DFT results

formula; space group; theory; result
S3Sb3Se; P-1; r2SCAN+rVV10; "Bader partial charge averaged over Sb sites 1.05 e; Bader partial charge averaged over Se sites -0.63 e; Bader partial charge averaged over S sites -0.84 e"
CoCs2Se4V; Fddd; r2SCAN+rVV10; "Bader partial charge averaged over Cs sites 0.81 e; Bader partial charge averaged over Co sites 0.59 e; Bader partial charge averaged over V sites 1.38 e; Bader partial charge averaged over Se sites -0.90 e"
GaTi6Zn5; Cmmm; r2SCAN; "Bader partial charge averaged over Ti sites 1.06 e; Bader partial charge averaged over Zn sites -1.01 e; Bader partial charge averaged over Ga sites -1.30 e"
HgO2Yb; R-3m; r2SCAN; "Bader partial charge averaged over Yb sites 2.07 e; Bader partial charge averaged over Hg sites 0.48 e; Bader partial charge averaged over O sites -1.27 e"
Ba2Te5ThZn; Cmc21; r2SCAN+rVV10; "Bader partial charge averaged over Ba sites 1.42 e; Bader partial charge averaged over Zn sites 0.53 e; Bader partial charge averaged over Th sites 2.04 e; Bader partial charge averaged over Te sites -1.08 e"
KNbO8V2; Pnma; r2SCAN; "Bader partial charge averaged over K sites 0.91 e; Bader partial charge averaged over Nb sites 2.96 e; Bader partial charge averaged over V sites 2.28 e; Bader partial charge averaged over O sites -1.05 e"
MoNiO6Sr2; I4/m; r2SCAN+U; "Bader partial charge averaged over Sr sites 1.64 e; Bader partial charge averaged over Ni sites 1.38 e; Bader partial charge averaged over Mo sites 2.88 e; Bader partial charge averaged over O sites -1.26 e"
AgCuIn2S4; I-4; r2SCAN; "Bader partial charge averaged over Ag sites 0.40 e; Bader partial charge averaged over Cu sites 0.55 e; Bader partial charge averaged over In sites 1.32 e; Bader partial charge averaged over S sites -0.90 e"
antiperovskite La3NSn; -; r2SCAN+rVV10; "Bader partial charge averaged over La sites 1.28 e; Bader partial charge averaged over Sn sites -1.98 e; Bader partial charge averaged over N sites -1.86 e"
BCoNb; Pnma; r2SCAN; "Bader partial charge averaged over Nb sites 1.34 e; Bader partial charge averaged over Co sites -0.32 e; Bader partial charge averaged over B sites -1.01 e"
EuC10; Im-3; r2SCAN; "Bader partial charge averaged over Eu sites 1.42 e; Bader partial charge averaged over C sites -0.14 e"
Au4Pu3Zn2; C2/m; r2SCAN; "Bader partial charge averaged over Pu sites 1.39 e; Bader partial charge averaged over Au sites -1.08 e; Bader partial charge averaged over Zn sites 0.08 e"